Calculated properties

| Crystal | System | Functional | Remark | Result |
|---|---|---|---|---|
| gas-phase reaction ScCl2(OMe) → ScCl2 + OMe | - | a collision-limit estimate on ωB97M-V//PBE0-D3(BJ) | not checked against measurements; unsure, as CCSD(T) disagrees | log10 of an upper bound on the high-pressure rate constant in s⁻¹ (200 °C) -34.4; log10 of an upper bound on the high-pressure rate constant in s⁻¹ (300 °C) -25.2; log10 of an upper bound on the high-pressure rate constant in s⁻¹ (400 °C) -18.8 |
| gas-phase reaction Sc(SiH3)Cl2 → ScCl2 + SiH3 | - | a collision-limit estimate on CCSD(T)//PBE0-D3(BJ) | not checked against measurements | log10 of an upper bound on the high-pressure rate constant in s⁻¹ (400 °C) -0.9 |
| gas-phase reaction Ir(C5Me5)(cod) → Ir(C5Me5) + cod | cod: 1,5-cyclooctadiene | a collision-limit estimate on r2SCAN-D4//PBE0-D3(BJ) | not checked against measurements | log10 of an upper bound on the high-pressure rate constant in s⁻¹ (200 °C) -31.6; log10 of an upper bound on the high-pressure rate constant in s⁻¹ (300 °C) -22.4; log10 of an upper bound on the high-pressure rate constant in s⁻¹ (400 °C) -15.9 |